- gas-phase reaction SiCl3OCH(CH2N(CH3)2)(CH3) → CH3N(CH3)CH2C(CH3)O + SiHCl3: CCSD(T)//PBE0-D3(BJ) (remark: the same calculation in ωB97M-V missed its lab check on main-group barriers) activation enthalpy at 298 K (one step) 256.5 kJ/mol
- wurtzite AlN with Mg on 4.17% of the cation sites and V on 2.08% of the cation sites, stress-free, one quasi-random Al45Mg2VN48 cell: r2SCAN+rVV10 effective number of nearest neighbors of N 3.9, average length of bonds to N 1.891 Å
- gas-phase dissociation PMe2Ph → PMePh + CH3: B2GP-PLYP-D3(BJ)//ωB97X-D3(BJ) (remark: not checked against measurements) bond strength (BDE, 0 K) 2.94 eV
- LaSi<sub>2</sub> (lanthanum disilicide) [I4<sub>1</sub>/amd], silicon on the lanthanum site (Si<sub>La</sub>): PBEsol + dilute-defect thermodynamics (remark: not checked against measurements) effective formation energy at 300 °C in the stoichiometric crystal 1.15 eV, apparent activation energy of defect formation at 300 °C for a 0.2 at.% La excess 4.24 eV, apparent activation energy of defect formation at 300 °C for a 0.2 at.% Si excess 0.00 eV
- pair of neutral W and Ir atoms in vacuum, head-on impact, CM-frame energies, lowest electronic state obtained: scalar-relativistic PBE0 (remark: not checked against measurements; lacks spin-orbit coupling, which matters here) r<sub>min</sub> at 1 eV 1.726 Å, r<sub>min</sub> at 3 eV 1.682 Å, r<sub>min</sub> at 10 eV 1.577 Å, r<sub>min</sub> at 30 eV 1.421 Å, r<sub>min</sub> at 100 eV 1.205 Å
- Be-substituted rocksalt MgO (4 Be_Mg per 16-f.u. cell), 1 SQS cell, sp. gr. P1, (001) epi film fully strained on TiN: LDA (remark: not checked against measurements) energy of the strained cell relative to the stress-free cell 4.3 meV per formula unit, mean biaxial stress (negative if compressive) 3.1 GPa, biaxial misfit strain (+ tensile, − compressive) 1.23 %
- clean TiN(100) versus amorphous SiO<sub>2</sub> with a surface OH density of 4.1 per nm², initial uptake of tricarbonyl(trimethylenemethane)ruthenium after the inhibitor butylphosphonic acid (100 Pa; a layer with a one-molecule gap in each cell wherever it stays), gas-phase precursor at a pressure of 10 Pa: transition-state theory on r2SCAN+rVV10 (no better than guessing on published processes) (remark: this method missed its lab check on sticking probabilities; first steps on ideal surfaces, not a film's selectivity; one patch of a glass that a learned potential made; the reference surface relaxed to a lower form; the slab has a lower form; this approach missed its lab check on selectivity; uptake on SiO2 may be too high; uptake on TiN(100) may be too low) log10 of the uptake rate on TiN(100) over that on SiO<sub>2</sub> at 150 °C -27.9, log10 of the uptake rate on TiN(100) over that on SiO<sub>2</sub> at 250 °C -22.7, log10 of the uptake rate on TiN(100) over that on SiO<sub>2</sub> at 350 °C -19.2
- the gas-phase dissociative ionization e⁻ + ZrCp(NMe2)2 → ZrCp(NMe2) + NMe2⁺ + 2 e⁻: B2GP-PLYP-D3(BJ)//ωB97X-D3(BJ) (remark: not checked against measurements; a ground state's spin is unsure; the ion is taken intact, though it has a lower isomer) thermochemical threshold E<sub>th</sub>(0 K) 12.75 eV
- amorphous In-Ga-Zn oxide (In:Ga:Zn = 1:2:1), O atom (bonded to 2 In and 2 Ga at 2.04 to 2.19 Å), defect-free, quenched sample 2: HSE06 on r2SCAN geometries (remark: such values missed their lab check; a learned potential made the glass) ¹⁷O quadrupole coupling C_Q (eQV_zz/h) -2.38 MHz
- the gas-phase dissociative ionization e⁻ + SiMeBr → SiBr⁺ + CH3 + 2 e⁻: PBE0-D3(BJ)//ωB97X-D3(BJ) (remark: not checked against measurements) thermochemical threshold E<sub>th</sub>(0 K) 10.40 eV
- chlorine substituting for aluminum at the (211) twin boundary in θ-CuAl<sub>2</sub>, solute replacing Al at 0.5 Å from the GB plane, coverage of 1 atom per 0.74 nm²: r²SCAN (remark: not checked against measurements; the solute relaxes over 1 Å off that site) impurity segregation energy with respect to a substitutional lattice site in bulk CuAl<sub>2</sub> (negative if bound) -0.67 eV
- process e⁻ + VO(NH<sub>2</sub>)<sub>3</sub> → VO(NH<sub>2</sub>)<sub>2</sub>⁻ + NH<sub>2</sub> (DEA, gas phase): PBE0-D3(BJ)//ωB97X-D3(BJ) (remark: not checked against measurements) thermochemical threshold E<sub>th</sub>(0 K) 2.15 eV
- hydroxyl-covered wurtzite-type ZnO(0001) bearing 5.6 bridge-bonded OH groups per square nanometer, surface Zn atom (bonded to 5 O; 1.0 Å below the adsorbate-free surface's top heavy atom; one of 2 alike) beside the adsorbed product of the step OH* + aniline → NHPh* + H2O, adsorption density 0.92 nm⁻²: r2SCAN ΔSCF on r2SCAN+rVV10 geometries (remark: the slab has an unscreened polarization field; the slab's own field lowers the top's lines by roughly 0.2 eV against the substrate's; the product may have lower forms) Zn 2p3/2 binding energy shift relative to the substrate peak 0.10 eV, initial-state term of ΔE<sub>B</sub>(Zn 2p3/2) relative to the substrate line -0.43 eV
- reaction C6H6* → cyclo[CCHCHCHCHCH]* + H* on N/Ti-terminated TiN(100): r2SCAN+rVV10//rev-vdW-DF2 (remark: not checked against measurements) reaction energy with each species adsorbed separately 0.93 eV
- first transition state in the aqueous cleavage of the Si-N bond of Si(NH2)2(OH)-NHSiH3 (a cluster model of silicon nitride) by F⁻ with NH4⁺, 3 further explicit waters, etchant at 1 mol/L, its parts already together, associative path; at this point: Si-F forms: ωB97M-V/SMD//B3LYP-D4 WBI of the Si–N bond to the leaving group 0.77, central Si atomic charge (IAO) 1.79 e, leaving-nitrogen IAO charge -1.19 e, WBI(Si–F, forming) 0.13
- amorphous In-Ga-Zn oxide (In:Ga:Zn = 5:1:6), O atom (bonded to 1 In and 3 Zn; 3.93 Å from the defect) at an O vacancy (charge 0; the missing O was bonded to 2 In and 2 Zn; nearest metals In at 1.4 Å, Zn at 2.2 Å, Zn at 2.6 Å, Zn at 2.6 Å and In at 2.7 Å): HSE06 on r2SCAN geometries (remark: such values missed their lab check; a learned potential made the glass) ¹⁷O quadrupole coupling C_Q (eQV_zz/h) 2.66 MHz